Si2Cl6 adsorbed on bare Ru(0001) (coverage 0.99 per nm², reacted: split into SiCl (on Ru), 3 × Cl (on Ru) and SiCl2 (on Ru), 1 Si-Si and 3 Si-Cl bonds opened) was studied in r2SCAN+rVV10 (remark: this method missed its lab check; other products may be lower), where its energy of reactive adsorption from the gas phase, negative for exothermic adsorption equals -6.68 eV.

H$_{2}$O$_{2}$/Si(100)-(2×1)-Cl (one Cl bonded to each dimer atom) (coverage 0.85 per nm², reacted: split into OH2 (unbound) and O (on Si), 1 O-O and 1 O-H bonds opened and 1 O-H bond formed) was studied in r2SCAN+rVV10 (remark: not checked against measurements; other products may be lower), where its energy of reactive adsorption from the gas phase, negative for exothermic adsorption equals -5.64 eV.

Within HSE06-D3//r2SCAN+rVV10, atomic N adsorbed on hydroxylated α-Al2O3(0001), with 15.3 bridging OH per nm² (coverage 0.73 per nm², reacted: NH (with H from the surface, on O)) (remark: not checked against measurements; other products may be lower) is found to have an energy of reactive adsorption from the gas phase, negative for exothermic adsorption of -1.98 eV.

BCl$_{3}$ on the bare surface of amorphous InGaZnO$_{4}$ (coverage 0.86 per nm², reacted: split into BCl2 (on O and Zn) and Cl (on Ga), 1 B-Cl bond opened) was studied in RPBE-D3//r2SCAN+rVV10 (remark: not checked against measurements; one small patch, and a learned potential made the glass; other products may be lower), where its energy of reactive adsorption from the gas phase, negative for exothermic adsorption equals -2.76 eV.

Within rev-vdW-DF2//r2SCAN+rVV10, hydroxylated monoclinic ZrO$_{2}$(001) (7.5 bridging OH per nm²) with adsorbed TiCl$_{4}$ (coverage 0.93 per nm², reacted: split into TiCl3 (on O and Zr) and Cl (on Zr), 1 Ti-Cl bond opened) (remark: not checked against measurements; other products may be lower) is found to have an energy of reactive adsorption from the gas phase, negative for exothermic adsorption of -1.68 eV.

Within ωB97M-V//r2SCAN+rVV10, O2 adsorbed on amorphous Si3N4 with 4.3 NH2 and 4.3 NH per nm² (coverage 0.86 per nm², reacted: split into O (on N) and O (on Si), 1 O-O bond opened) (remark: not checked against measurements; one small patch, and a learned potential made the glass; the surface is metastable, as it has a lower form; other products may be lower) is found to have an energy of reactive adsorption from the gas phase, negative for exothermic adsorption of -0.17 eV.

Hf(OiPr)4 adsorbed on amorphous SiO2 with 4.1 Si-CH3 per nm² (coverage 0.34 per nm², reacted: split into HfC9H21O3 (on O) and C3H7O (on Si), 1 Hf-O bond opened) was studied in r2SCAN+rVV10 (remark: not checked against measurements; one small patch, and a learned potential made the glass; counts from the monomer, though the vapour can be largely dimers; other products may be lower), where its energy of reactive adsorption from the gas phase, negative for exothermic adsorption equals -1.53 eV.

Al(CH3)3 on a clean Nb(110) slab (coverage 0.81 per nm², reacted: split into AlC2H6 (on Nb) and CH3 (on Nb), 1 Al-C bond opened) was studied in rev-vdW-DF2 (remark: the same calculation in r2SCAN+rVV10 missed its lab check; counts from the monomer, though the vapour can be largely dimers; other products may be lower), where its energy of reactive adsorption from the gas phase, negative for exothermic adsorption equals -2.15 eV.

Within RPBE-D3//r2SCAN+rVV10, hexafluorobutadiene adsorbed on bare monoclinic HfO2(-111) (coverage 0.76 per nm², reacted: split into C4F5 (on Hf and O) and F (on Hf), 1 C-F bond opened) (remark: not checked against measurements; other products may be lower) is found to have an energy of reactive adsorption from the gas phase, negative for exothermic adsorption of -2.24 eV.

AlCl3 adsorbed on hydroxylated β-Ga2O3(010) with 5.8 terminal OH and 5.8 bridging OH per nm² (coverage 0.73 per nm², reacted: split into AlCl2 (on O) and Cl (on Ga), 1 Al-Cl bond opened) was studied in r2SCAN+rVV10 (remark: not checked against measurements; counts from the monomer, though the vapour can be largely dimers; other products may be lower), where its energy of reactive adsorption from the gas phase, negative for exothermic adsorption equals -3.16 eV.

AlMe2Cl adsorbed on the bare Mo(110) surface (coverage 0.89 per nm², reacted: split into AlC2H6 (on Mo) and Cl (on Mo), 1 Al-Cl bond opened) was studied in vdW-DF2 (remark: the same calculation in r2SCAN+rVV10 missed its lab check; counts from the monomer, though the vapour can be largely dimers; other products may be lower), where its energy of reactive adsorption from the gas phase, negative for exothermic adsorption equals -1.46 eV.

AlEt3 adsorbed on Ge(100)-(2×1), with one Cl on each dimer atom (coverage 0.78 per nm², reacted: split into AlC4H10Cl (with Cl from the surface, on Cl) and C2H5 (on Ge), 1 Al-C bond opened) was studied in HSE06-D3//r2SCAN+rVV10 (remark: not checked against measurements; counts from the monomer, though the vapour can be largely dimers; other products may be lower), where its energy of reactive adsorption from the gas phase, negative for exothermic adsorption equals -2.06 eV.

dimethylaminosilane (DMAS) adsorbed on a bare Pt(111) slab (coverage 0.94 per nm², reacted: split into SiC2H6N (on Pt) and 3 × H (on Pt), 3 Si-H bonds opened) was studied in vdW-DF2 (remark: the same calculation in r2SCAN+rVV10 missed its lab check), where its energy of reactive adsorption from the gas phase, negative for exothermic adsorption equals -2.46 eV.

Within RPBE-D3//r2SCAN+rVV10, HCHO adsorbed on hydroxylated anatase TiO2(001), with 4.7 terminal OH per nm² (coverage 0.78 per nm², reacted: CH3O2 (with OH from the surface, on Ti)) (remark: not checked against measurements; the real surface's reconstruction is left out; other products may be lower) is found to have an energy of reactive adsorption from the gas phase, negative for exothermic adsorption of -0.79 eV.

Within vdW-DF2, AlHMe2 adsorbed on bare RuAl(110) (coverage 1.00 per nm², reacted: split into AlC2H6 (on Ru) and H (on Ru), 1 Al-H bond opened) (remark: the same calculation in r2SCAN+rVV10 missed its lab check; counts from the monomer, though the vapour can be largely dimers; other products may be lower) is found to have an energy of reactive adsorption from the gas phase, negative for exothermic adsorption of -1.71 eV.

Within vdW-DF2, CH$_{2}$F$_{2}$ adsorbed on a bare NiSi(010) slab, Pnma convention with the shortest lattice constant along b (coverage 0.89 per nm², reacted: split into CH2F (on Si) and F (on Si), 1 C-F bond opened) (remark: not checked against measurements; the thin slab distorts; the surface is metastable, as it has a lower form; other products may be lower) is found to have an energy of reactive adsorption from the gas phase, negative for exothermic adsorption of -2.47 eV.